Computed values

r2SCAN meta-GGA predicts that the scandium magnesium iridium boride Sc2Mg2Ir4B (I4/mmm, no. 139) has an average interband ε₂ between 800 and 2500 nm of 28.
r2SCAN meta-GGA gives La2Pt6Al (P-3m1) an average interband ε₂ between 800 and 2500 nm of 29.
r2SCAN meta-GGA predicts that CaLaZn2Si2 (P-3m1) has an average interband ε₂ between 800 and 2500 nm of 13.
r2SCAN meta-GGA predicts that Ba2Sr2Au3 intermetallic (I213, no. 199) has an average interband ε₂ between 800 and 2500 nm of 34.
r2SCAN meta-GGA gives Y4IrIn3 intermetallic (P4/mmm, no. 123) an average interband ε₂ between 800 and 2500 nm of 31.
r²SCAN+rVV10 predicts that Ba2ZnInN (P21/m) has an average interband ε₂ between 800 and 2500 nm of 15.
r2SCAN meta-GGA gives the lithium lanthanum indium silicide Li3La3InSi2 (P-62m, no. 189) an average interband ε₂ between 800 and 2500 nm of 17.
r2SCAN meta-GGA gives LaPtAl5 (P4/mmm) an average interband ε₂ between 800 and 2500 nm of 22.